Computed values

HfNb2TiO8 (C2), neutral O vacancy (next to 2 Nb and 1 Ti), 36-atom supercell
functional: HSE03
maximum spin magnetic moment on a single atom: 0.675 μ_B

Li3UO4 (I4/mmm), (100) surface, 8.9 Å thick film
functional: PBEsol
maximum spin magnetic moment on a single atom: 0.894 μ_B

Fe4CoGe2 (R-3m), neutral Ge antisite on the Fe site (next to 1 Co, 9 Fe and 4 Ge), 28-atom supercell
functional: HSE06
maximum spin magnetic moment on a single atom: 3.045 μ_B

CrGaSe3 (Cmc21)
functional: sX-LDA
remark: doubtful: the run may have ended in a false, metastable or unconverged electronic or spin state
maximum spin magnetic moment on a single atom: 3.624 μ_B

GdTl9Te6 (I4/m)
functional: r²SCAN
maximum spin magnetic moment on a single atom: 6.782 μ_B

NaLiH2S2 (C2), As substituting for S, 1 in 8
functional: HSE06
remark: doubtful: the result may have an error that comes from the set-up or the analysis
maximum spin magnetic moment on a single atom: 0.100 μ_B

MgNiO2 (Pmmm)
functional: r2SCAN+rVV10
maximum spin magnetic moment on a single atom: 1.579 μ_B

Rb2VF5 (Immm)
functional: HSE06
maximum spin magnetic moment on a single atom: 1.874 μ_B